DFT results

| Crystal | Space group | Case | Theory | Remark | Result | measured |
|---|---|---|---|---|---|---|
| monoclinic Co(BF$_{4}$)F | C2/c | - | r2SCAN+U | - | energy above the convex hull 0.0 meV per atom; volumetric mass density 3.07 g/cm^3 | - |
| monoclinic AgAl(SeO$_{4}$)$_{2}$ | C2/m | - | r²SCAN | - | ΔH$_{f}$ -1.2 eV/atom | - |
| orthorhombic sodium metasilicate (Na$_{2}$SiO$_{3}$) | Cmc2$_{1}$ | hole carriers | r2SCAN with spin–orbit coupling | - | Seebeck coefficient (1e+18 cm⁻³ doping, 300 K) 770 μV K⁻¹; Seebeck coefficient (1e+19 cm⁻³ doping, 300 K) 572 μV K⁻¹; Seebeck coefficient (1e+20 cm⁻³ doping, 300 K) 375 μV K⁻¹; Seebeck coefficient (1e+21 cm⁻³ doping, 300 K) 191 μV K⁻¹ | - |
| monoclinic Sr$_{3}$ZnCoO$_{6}$ | C2/c | calculated at 600 K | r2SCAN+U | - | lattice contribution to the thermal conductivity along a within one grain of size 100 nm 2.2 W/(m·K); phonon thermal conductivity in the b direction inside one 100 nm grain 1.6 W/(m·K); phonon thermal conductivity in the c direction inside one 100 nm grain 1.9 W/(m·K) | - |
| RbRa2Ni2F9 | R3m | - | r2SCAN+U | - | mean phonon frequency ⟨ω⟩ for Rb atoms 92 cm^-1; mean phonon frequency ⟨ω⟩ for Ra atoms 79 cm^-1; mean phonon frequency ⟨ω⟩ for Ni atoms 233 cm^-1; mean phonon frequency ⟨ω⟩ for F atoms 253 cm^-1 | - |
| monoclinic Cs$_{2}$MoO$_{2}$S$_{2}$ | P2$_{1}$/c | - | r2SCAN+rVV10 and r2SCAN | - | vibrational frequency with the highest IR intensity 863 cm^-1; maximum IR mode intensity 578 km/mol; total IR intensity 2003 km/mol; largest ω$_{LO}$ among the polar modes 909 cm^-1 | - |
| Sr3AlAs3 | Cmce | - | r2SCAN+rVV10 | - | energy above the convex hull 0.0 meV per atom; cohesive energy (E$_{coh}$) 3.96 eV/atom; volumetric mass density 4.29 g/cm^3 | Sr3AlAs3 (orthorhombic): density 4.29 g/cm³ (200 K, from X-ray cell) |
| orthorhombic Ag$_{2}$CdSnSe$_{2}$S$_{2}$ | Fmm2 | hole carriers | r2SCAN with spin–orbit coupling | The undoped crystal's own electrons and holes change the coefficient by 10 μV/K or more up to 10¹⁹ per cm³ at 600 K and up to 10²⁰ at 900 K, and the second set's often at heavier doping and lower temperature too. Those values, of which some even have their sign reversed, hang on the gap, and on giving electrons and holes the same relaxation time. r2SCAN usually makes a gap too narrow. HSE06 gives these bands a gap of 0.91 eV | Seebeck coefficient (1e+18 cm⁻³ doping, 300 K) 489 μV K⁻¹; Seebeck coefficient (1e+19 cm⁻³ doping, 300 K) 297 μV K⁻¹; Seebeck coefficient (1e+20 cm⁻³ doping, 300 K) 139 μV K⁻¹; Seebeck coefficient (1e+21 cm⁻³ doping, 300 K) 77 μV K⁻¹ | - |
| triclinic Bi$_{3}$W$_{2}$SbO$_{12}$ | P1 | electrons as charge carriers | HSE06 with spin–orbit coupling | - | Seebeck coefficient (1e+18 cm⁻³ doping, 900 K) -658 μV K⁻¹; Seebeck coefficient (1e+19 cm⁻³ doping, 900 K) -460 μV K⁻¹; Seebeck coefficient (1e+20 cm⁻³ doping, 900 K) -264 μV K⁻¹; Seebeck coefficient (1e+21 cm⁻³ doping, 900 K) -89 μV K⁻¹ | - |
| SrNi2(PO4)2 | P-1 | - | r2SCAN+U | - | constant-volume specific heat capacity at 298 K 0.558 J g⁻¹ K⁻¹ | - |
| AsPO4 | Pnma | at 300 K | r2SCAN+rVV10 | - | ω at 50% κ$_{ph}$ accumulation 66 cm^-1; ω at 90% κ$_{ph}$ accumulation 234 cm^-1 | - |
| Ruddlesden-Popper barium orthostannate | - | - | r²SCAN | - | static dielectric constant κ 17 | - |